{"formula": "YInAl2N4", "sg": "P4/mmm", "xc": "DFT (PBE)", "electron effective mass [mₑ]": 0.16}
{"formula": "Mg2CdZnO4", "sg": "C2/m", "xc": "DFT (PBEsol)", "electron effective mass [mₑ]": 0.24}
{"formula": "YCuF2Cl2", "sg": "P4mm", "xc": "r²SCAN+rVV10", "electron effective mass [mₑ]": 0.45}
{"formula": "ordered In0.25Ga0.25Al0.5N", "sg": "Cm", "xc": "DFT (PBE)", "electron effective mass [mₑ]": 0.18}
{"formula": "WSe3", "sg": "Pbca", "xc": "r²SCAN+rVV10", "remark": "doubtful: it relaxed to a cell whose proportions differ from the given one's by over 8%", "electron effective mass [mₑ]": 0.31}
{"formula": "MgZn2O3", "sg": "Cmc21", "xc": "DFT-LDA", "electron effective mass [mₑ]": 0.25}
{"formula": "Sc2Cd3SnO8", "sg": "Cm", "case": "uniaxially strained by +3% along [001]", "xc": "DFT (PBEsol)", "electron effective mass [mₑ]": 0.30}
{"formula": "SnGeSi4", "sg": "C222", "xc": "DFT-LDA", "electron effective mass [mₑ]": 0.27}
{"formula": "ZrSn3S8", "sg": "R-3m", "xc": "DFT (PBE)", "electron effective mass [mₑ]": 0.43}
{"formula": "SnGeSb4Te8", "case": "sheet, +4% biaxial strain in its plane", "xc": "DFT-LDA", "remark": "doubtful: the gap is so narrow that the bands may be inverted", "electron effective mass [mₑ]": 0.10}
{"formula": "ordered In0.75Al0.25N", "sg": "Pm", "case": "-3% biaxial strain parallel to (001)", "xc": "LAK", "electron effective mass [mₑ]": 0.15}
{"formula": "10H-SiC", "sg": "P3m1", "case": "at p = 10 GPa", "xc": "r2SCAN meta-GGA", "electron effective mass [mₑ]": 0.46, "observed": "SiC (alpha, wurtzite, P63mc) at ambient pressure: electron mass = 0.6 m_e (300 K)"}
{"formula": "In2Ga3P4As", "sg": "Imm2", "case": "+1.6% biaxial strain in the (010) plane", "xc": "DFT (PBE)", "electron effective mass [mₑ]": 0.04}
{"formula": "ordered MoS0.5SeTe0.5", "sg": "P21/m", "case": "+2.4% biaxial strain parallel to (001)", "xc": "LAK", "electron effective mass [mₑ]": 0.71}
{"formula": "ordered Ga0.4Al0.6P0.4As0.6", "sg": "Imm2", "xc": "revTPSS", "remark": "doubtful", "electron effective mass [mₑ]": 0.33}
{"formula": "ordered NaPbCl1.5I1.5", "sg": "P-4m2", "case": "at p = 2 GPa", "xc": "DFT (PBE)", "electron effective mass [mₑ]": 0.39}
{"formula": "Mg3Cd4S2Se5", "sg": "R3m", "xc": "DFT (PBE)", "electron effective mass [mₑ]": 0.13}
{"formula": "K2PbGeO4", "sg": "C2", "xc": "DFT-LDA", "electron effective mass [mₑ]": 1.23}
{"formula": "spinel Ni2GeO4", "case": "+1.6% biaxial strain parallel to (001)", "xc": "r2SCAN meta-GGA", "electron effective mass [mₑ]": 0.36}
{"formula": "LiTaO3", "sg": "C2/c", "case": "-1% biaxial strain parallel to (100)", "xc": "DFT (PBE)", "remark": "doubtful", "electron effective mass [mₑ]": 2.38}
{"formula": "ordered CsAl0.5Ga0.5S2", "sg": "C2", "xc": "DFT (PBEsol)", "electron effective mass [mₑ]": 0.36}
{"formula": "Bi2S3", "case": "atomically thin sheet, biaxial in-plane strain ε = -1%", "xc": "DFT-LDA", "electron effective mass [mₑ]": 0.14}
{"formula": "ordered Bi2Se0.5S2.5", "sg": "P21/m", "xc": "vdW-DF-cx", "electron effective mass [mₑ]": 0.29}
{"formula": "ordered InSe0.25S0.75", "sg": "P1", "case": "-1.5% biaxial strain parallel to (001)", "xc": "r²SCAN+D4", "electron effective mass [mₑ]": 0.30}